DFT results

TlIn$_2$GaSe$_4$ (I222, #23) by an estimate of the branch point (r²SCAN) → E$_{BP}$ − E$_{VBM}$ 0.30 eV
rock-salt MgO(100)/orthorhombic Ag$_3$PS$_4$(100) stack by r²SCAN+rVV10 → ideal work of separation (W$_{sep}$) 0.479 J/m2, shortest nearest-neighbour distance across the interface 2.38 Å, interface dipole barrier -0.0644 eV
Cd/GaP(110) by r²SCAN with HSE06 band edges (remark: this method failed a lab check: a barrier's change between two contacts on one III–V crystal; this method failed a lab check: a barrier's change between two nitrides or other such compounds on Si or Ge) → electron barrier height 1.56 eV, hole barrier height 0.674 eV
SiC(111)B [F$\bar{4}$3m]/hexagonal AlN(0001)A by r²SCAN+rVV10 with HSE06 band edges → valence-band offset (film minus the substrate) 1.07 eV, conduction-band offset (film minus the substrate) -2.35 eV; vs experimental value: the interface of AlN with SiC (4H): conduction band offset = 1.7 eV (AlN's edge is the higher); the interface of SiC with AlN (wurtzite): valence band offset = 1.7 eV (in size, film, AlN grown on 6H-SiC, strained, extrapolated to zero thickness)
Ca/Ge(110) by DFT-r2SCAN → interface energy -2.34 J/m2
rhombohedral Sb$_2$Te$_2$Se(0001)/orthorhombic BiVO$_4$(010) stack by r²SCAN+rVV10 → ideal work of separation (W$_{sep}$) 0.310 J/m2, shortest nearest-neighbour distance across the interface 3.11 Å, interface dipole barrier -0.354 eV
Cmcm NbB(111) on R-3 CaPdF6(01-12) by r²SCAN+rVV10 with HSE06 band edges (remark: this method failed a lab check: a barrier's change between two metals on one substrate) → electron barrier height 0.850 eV, hole barrier height 3.58 eV
orthorhombic PtF$_4$(100)/rhombohedral Al$_2$O$_3$(0001) stack by r²SCAN+rVV10 → ideal work of separation (W$_{sep}$) 0.996 J/m2, shortest nearest-neighbour distance across the interface 1.81 Å, interface dipole barrier 3.16 eV
cubic SnTe(100)/rhombohedral Ga$_3$PO$_7$(11$\bar{2}$0) by r²SCAN+rVV10 with HSE06 band edges → valence-band offset (film minus the substrate) 4.46 eV, conduction-band offset (film minus the substrate) -0.748 eV
cubic TiN(100)/cubic Mg$_2$Ge(111) stack by r²SCAN+rVV10 (remark: this method failed a lab check: work of separation) → ideal work of separation (W$_{sep}$) 0.783 J/m2
LaGa$_{0.5}$Al$_{0.5}$O$_3$/NaTaO$_3$ heterojunction, pseudomorphic on NaTaO$_3$(001) by a dielectric-dependent hybrid+SOC → valence-band offset (first layer minus the second layer) 0.314 eV, theoretical E$_g$(first layer) 5.70 eV, theoretical E$_g$(second layer) 4.48 eV
R-3c AlF3(01-12) on R3m InSe(0001) by r²SCAN+rVV10 with HSE06 band edges → valence-band offset (film minus the substrate) -7.84 eV, conduction-band offset (film minus the substrate) 1.78 eV
trigonal Si$_3$N$_4$(10$\bar{1}$0)/orthorhombic KAuO$_2$(001) by r²SCAN+rVV10 with HSE06 band edges → valence-band offset (film minus the substrate) 0.141 eV, conduction-band offset (film minus the substrate) 3.38 eV
fcc Cu(100)/Ruddlesden-Popper Ca$_3$Ti$_2$O$_7$(100) Schottky contact, coincidence cell 2 by r²SCAN+rVV10 with HSE06 band edges (remark: this method failed a lab check: a barrier's change between two metals on one substrate) → electron barrier height 0.737 eV, hole barrier height 3.30 eV
P4/mmm Ba2Nb5O9(001) on F-43m SiC(110) by r²SCAN+rVV10 with HSE06 band edges (remark: this method failed a lab check: a barrier's change between two metals on one substrate) → electron barrier height 0.856 eV, hole barrier height 1.37 eV
Ni$_3$Zn deposited on a-Al$_2$O$_3$ by DFT-r2SCAN (remark: a learned potential made the glass) → separated-electrode WF 4.31 eV, unrelaxed work of adhesion 1.35 J/m2
Tb/SiGe(100) by DFT-r2SCAN → interface energy -2.17 J/m2
half-Heusler LiZnP(110)/orthorhombic Sr$_2$In$_2$O$_5$(100) stack by r²SCAN+rVV10 → shortest nearest-neighbour distance across the interface 1.73 Å
C2/m TaAs2(100) on P63/mmc NiSb(0001), fit 3 by r²SCAN+rVV10 → shortest nearest-neighbour distance across the interface 2.27 Å, work function difference (film minus the substrate) 0.389 eV
hexagonal WN(10$\bar{1}$0)/hexagonal Ho(10$\bar{1}$0) stack by r²SCAN+rVV10 → ideal work of separation (W$_{sep}$) 3.51 J/m2, shortest nearest-neighbour distance across the interface 2.16 Å, work function difference (film minus the substrate) 1.59 eV
zircon-type TbPO$_4$(100)/zircon-type ZrSiO$_4$(100) stack by r²SCAN+rVV10 → ideal work of separation (W$_{sep}$) 2.17 J/m2, shortest nearest-neighbour distance across the interface 2.23 Å, interface dipole barrier -0.118 eV
orthorhombic NiGe(101)/rhombohedral Ba$_2$NF(0001) Schottky contact by r²SCAN+rVV10 with HSE06 band edges (remark: this method failed a lab check: a barrier's change between two metals on one substrate) → electron barrier height 1.25 eV, hole barrier height 0.589 eV
Pm-3m FeNi3(100) on P4/mbm RbAlF4(001) by r²SCAN+rVV10 with HSE06 band edges (remark: this method failed a lab check: a barrier's change between two metals on one substrate) → electron barrier height 6.62 eV, hole barrier height 3.04 eV
α-Al(100)/tetragonal SnO(001) Schottky contact by r²SCAN+rVV10 with HSE06 band edges (remark: this method failed a lab check: a barrier's change between two metals on one substrate) → electron barrier height -0.184 eV, hole barrier height 0.427 eV
Fm-3m Cu(110) on I-42d ZnSnSb2(110) by r²SCAN+rVV10 → shortest nearest-neighbour distance across the interface 2.51 Å, interface dipole barrier 0.0172 eV
interface between Sn(100) and Ti-terminated PbTiO$_3$(100) (tetragonal perovskite type) by r²SCAN+rVV10 with HSE06 band edges → electron barrier height 0.835 eV
AlB2-type YSi$_2$(11$\bar{2}$0)/tetragonal TiAlN$_2$(001) [rock salt (100)] stack by r²SCAN+rVV10 → ideal work of separation (W$_{sep}$) 1.64 J/m2, shortest nearest-neighbour distance across the interface 1.94 Å, work function difference (film minus the substrate) 2.14 eV
tetragonal Si$_3$Ge(112) [diamond structure (110)]/hexagonal AlN(11$\bar{2}$0) stack by r²SCAN+rVV10 → ideal work of separation (W$_{sep}$) 2.18 J/m2, shortest nearest-neighbour distance across the interface 1.79 Å, interface dipole barrier 1.51 eV
tetragonal AgLaOS(102)/cubic CdS(110) by r²SCAN+rVV10 with HSE06 band edges → valence-band offset (film minus the substrate) 0.459 eV, conduction-band offset (film minus the substrate) 0.743 eV
cubic PbS(100)/cubic MgSe(100) stack by r²SCAN+rVV10 → ideal work of separation (W$_{sep}$) 0.383 J/m2, shortest nearest-neighbour distance across the interface 2.78 Å, interface dipole barrier -0.532 eV
I-42d SiO2(100) on Fm-3m TmN(100), fit 2 by r²SCAN+rVV10 with HSE06 band edges (remark: 4f levels left out) → valence-band offset (film minus the substrate) -3.53 eV, conduction-band offset (film minus the substrate) 3.36 eV
monoclinic InNbO$_4$(110)/cubic InAs(110) by r²SCAN+rVV10 with HSE06 band edges → valence-band offset (film minus the substrate) -2.86 eV, conduction-band offset (film minus the substrate) 1.72 eV